Calculated properties

At the RPBE//r2SCAN+rVV10 level, the ligand transfer F* + Al(CH3)3 → CH3* + AlF(CH3)2, which hands CH3 to a top Al atom (originally bonded to 3 O and 3 F; already with 1 CH3 in place of as many F) on fluorinated α-Al2O3(0001), with 15.3 F per nm² (1.37 nm² cell) (remark: not checked against measurements; a surface atom is also pulled from its site; other bonds change too) shows a reaction energy (from the separated reactants to the adsorbed products, before desorption) of 0.63 eV. According to RPBE//rev-vdW-DF2, the dissociation step *CHCHCHCHCH → *CHCHCH + *C₂H₂ on the (110) facet of CoSi₂ terminated by both Co and Si (remark: not checked against measurements) has a reaction energy (each species adsorbed separately) of -0.88 eV. According to r2SCAN+rVV10, the reaction O-H* + O-Zr(NEt2)3* → (O)2Zr(NEt2)2* + HNEt2 (later ligand exchange; following O-H* + Zr(NEt2)4 → O-Zr(NEt2)3* + HNEt2; the grafted Zr is bonded to one O of the surface) on amorphous SiO₂ with a surface OH density of 4.1 nm⁻² (cell area 1.45 nm²) (remark: not checked against measurements; one patch of a glass that a learned potential made) has a reaction energy (to the separated products, at the best site found) of -0.16 eV. At the rev-vdW-DF2//r2SCAN+rVV10 level, the etch step *RuF2 + *F → RuF3(g) (the Ru is an adatom, and takes F from the terrace) on RuAl(110) with 1.0 F per nm² on its terrace (1.00 nm² supercell) (remark: not checked against measurements; its electronic state is in doubt; r2SCAN+rVV10's magnetism here may be an artefact) shows a reaction energy (to the adsorbed products, before desorption) of 0.81 eV and a reaction energy (to the adsorbed product in its lowest form found) of 0.12 eV.